Crystal, Symmetry, System, Method, Remark, Result
AsB4P3, "I-42m, No. 121", -, GGA-PBEsol, -, lowest optical phonon frequency at Γ (imaginary shown as negative) 251.7 cm-1
BiSc4Se3, "I4/mmm, No. 139", -, GGA-PBEsol, -, lowest optical phonon frequency at Γ (imaginary shown as negative) 47.88 cm-1
FeNi9Ti2, "P4/mmm, No. 123", -, GGA-PBEsol, -, lowest optical phonon frequency at Γ (imaginary shown as negative) 117.7 cm-1
BSiSbN4, R3, -, PET-OMat-S (machine-learned potential), -, lowest optical phonon frequency at Γ (imaginary shown as negative) -74.61 cm-1
AsBr6InRb2, "R-3, No. 148", -, PET-OMat-S (machine-learned potential), -, lowest optical phonon frequency at Γ (imaginary shown as negative) 17.94 cm-1
BeHg4Se5, "I-4, No. 82", -, GGA-PBEsol, -, lowest optical phonon frequency at Γ (imaginary shown as negative) 26.42 cm-1
Pd7PbAs2, I4/mmm, -, GGA-PBEsol, -, lowest optical phonon frequency at Γ (imaginary shown as negative) 61.92 cm-1; optical reflectance for 589 nm light 58.43 %; n(589 nm) 2.510; extinction coefficient at 589 nm 3.440; n(193 nm) 1.612; extinction coefficient at 193 nm 1.626
NaNbO6PbSr, "F-43m, No. 216", -, BEEF-vdW, -, lowest optical phonon frequency at Γ (imaginary shown as negative) -165.3 cm-1
Zr3MoC4, I4/mmm, -, GGA-PBEsol, -, lowest optical phonon frequency at Γ (imaginary shown as negative) 141.6 cm-1
Co5Cu4Ni, "P3m1, No. 156", -, SevenNet-0 (machine-learned potential), -, lowest optical phonon frequency at Γ (imaginary shown as negative) 29.04 cm-1
CaCu2Sn2, "I4/mmm, No. 139", -, SevenNet-0 (machine-learned potential), -, lowest optical phonon frequency at Γ (imaginary shown as negative) -58.75 cm-1
alpha-magnesium metal, -, "+3% biaxial strain parallel to (0001), zero out-of-plane strain", GGA-PBEsol, -, lowest optical phonon frequency at Γ (imaginary shown as negative) 124.5 cm-1
AlInO3, "Pm-3m, No. 221", -, GGA-PBEsol, -, lowest optical phonon frequency at Γ (imaginary shown as negative) -310.5 cm-1
Cr7Ga3, "C2/m, No. 12", -, MACE-MPA-0 (machine-learned potential), -, lowest optical phonon frequency at Γ (imaginary shown as negative) 85.44 cm-1
AgGdOSe, "P4/nmm, No. 129", -, r²SCAN, -, lowest optical phonon frequency at Γ (imaginary shown as negative) 30.35 cm-1
Cu5PtTaTi, "Pmm2, No. 25", -, GGA-PBEsol, -, lowest optical phonon frequency at Γ (imaginary shown as negative) 46.96 cm-1
PbSrSTe, R3m, -, DFT-LDA, -, lowest optical phonon frequency at Γ (imaginary shown as negative) 66.69 cm-1
FeHfIr6, "Fm-3m, No. 225", -, SevenNet-0 (machine-learned potential), not the ground state, lowest optical phonon frequency at Γ (imaginary shown as negative) 35.78 cm-1
Ir6MoTi8W, "I4/mmm, No. 139", -, MACE-MPA-0 (machine-learned potential), -, lowest optical phonon frequency at Γ (imaginary shown as negative) 42.80 cm-1
CuIn5Ni2, "Imm2, No. 44", -, GGA-PBEsol, -, lowest optical phonon frequency at Γ (imaginary shown as negative) 19.03 cm-1
CaCu2Al, R-3m, -, r²SCAN, -, lowest optical phonon frequency at Γ (imaginary shown as negative) 111.2 cm-1
B2 CuZr, -, "ε_[111] = +4.5%, uniaxial", r²SCAN, -, lowest optical phonon frequency at Γ (imaginary shown as negative) 130.8 cm-1
HfMnNiRh, "F-43m, No. 216", -, PET-OMat-S (machine-learned potential), -, lowest optical phonon frequency at Γ (imaginary shown as negative) 125.2 cm-1
Au6PbBi, Pmm2, -, HSE, -, lowest optical phonon frequency at Γ (imaginary shown as negative) 25.65 cm-1
ZnCl2 (zinc dichloride), -, "two-dimensional structure, strained -0.75% along both in-plane axes", PET-OMAD-S (machine-learned potential), -, lowest optical phonon frequency at Γ (imaginary shown as negative) 121.6 cm-1
Sn4Si7C, Pm, -, PET-OMAD-S (machine-learned potential), -, lowest optical phonon frequency at Γ (imaginary shown as negative) 39.96 cm-1
CuMgRbTe2, "I-4m2, No. 119", -, r²SCAN, -, lowest optical phonon frequency at Γ (imaginary shown as negative) 58.45 cm-1
MgZnHg4S6, Cm, -, PET-OMat-S+D3(BJ) (machine-learned potential), -, lowest optical phonon frequency at Γ (imaginary shown as negative) 25.14 cm-1
layered LiCrO2, R-3m, +1.6% uniaxial strain along [0001], rigid-ion Morse (force field), not the ground state, lowest optical phonon frequency at Γ (imaginary shown as negative) 238.9 cm-1
GeO8SiSn2, "I-4m2, No. 119", -, SevenNet-l3i5+D3(BJ) (machine-learned potential), -, lowest optical phonon frequency at Γ (imaginary shown as negative) 112.8 cm-1
Al2NbNi4Sc, "P-6m2, No. 187", -, SevenNet-l3i5 (machine-learned potential), -, lowest optical phonon frequency at Γ (imaginary shown as negative) 99.42 cm-1
Ca2Cu2O2S2Zn, "I4/mmm, No. 139", -, MACE-MPA-0 (machine-learned potential), -, lowest optical phonon frequency at Γ (imaginary shown as negative) -44.27 cm-1